{"compound": "C14H8Se2", "space_group": "P21/c", "system": "on the lattice of C14H8S2", "method": "HSE06+D3(BJ)", "B_0 [GPa]": 16}
{"compound": "NbMoSeTe3", "space_group": "P-6m2", "system": "-2.25% uniaxial strain along [1-100]", "method": "r2SCAN+rVV10", "volume per atom [Å³/atom]": 24.9}
{"compound": "ZrIrSi", "space_group": "Pnma", "method": "DFT (PBEsol)", "θ_D from the mean sound velocity [K]": 436.2}
{"compound": "VCu3", "space_group": "Pm-3m", "method": "hybrid DFT (HSE06)", "remark": "doubtful", "volume per atom [Å³/atom]": 13.3}
{"compound": "Cu4PbSiS4Se2", "space_group": "Cm", "method": "PET-MAD-S 1.6 (machine-learned potential)", "frequency of the lowest Γ-point optical mode (negative values denote imaginary frequencies) [cm-1]": 43.36}
{"compound": "Ni3Au6Sn2Bi", "space_group": "P3m1", "method": "DFT (r2SCAN)", "volume per atom [Å³/atom]": 18.6}
{"compound": "Co4Ga3Sn", "space_group": "P4/mmm", "method": "PET-OMat-S (machine-learned potential)", "volume per atom [Å³/atom]": 12.9}
{"compound": "LaTiAl2O6", "space_group": "P4/mmm", "system": "on the lattice of LaYAl2O6", "method": "DFT (r2SCAN)", "N(E) within ~0.2 eV of E_F [states/eV per atom]": 0.137, "spin polarisation near the Fermi level [%]": 100, "maximum spin magnetic moment on a single atom [μB]": 1.046}
{"compound": "Ti2Pt3", "space_group": "Cmcm", "method": "DFT (r2SCAN)", "volume per atom [Å³/atom]": 15.6}
{"compound": "KYbO2", "space_group": "R-3m", "system": "on the lattice of RbYbO2", "method": "DD-RSH-CAM", "remark": "4f levels left out", "calculated band gap E_g [eV]": 6.57}
{"compound": "CCl3F3Ge", "space_group": "C2/m", "system": "+3% uniaxial strain along [100]", "method": "evGW@r2SCAN", "calculated smallest direct gap [eV]": 9.757}
{"compound": "XeF2", "space_group": "I4/mmm", "system": "at 4 GPa", "method": "rVV10", "volume per atom [Å³/atom]": 17.9}
{"compound": "Ni4SnSb", "space_group": "P4mm", "method": "DFT (r2SCAN)", "volume per atom [Å³/atom]": 14.2}
{"compound": "PdCuSbSeS", "space_group": "Cmc21", "method": "DFT (r2SCAN)", "ΔH_f [eV atom⁻¹]": -0.38}
{"compound": "IrCu7", "space_group": "P-6m2", "method": "r2SCAN+rVV10", "remark": "doubtful: it includes the strain energy of another functional's geometry", "ΔH_f [eV atom⁻¹]": 0.28}
{"compound": "In2GaAlSb4", "space_group": "Amm2", "method": "DFT (r2SCAN)", "remark": "without LO-TO splitting", "highest Γ-point phonon frequency [cm-1]": 305}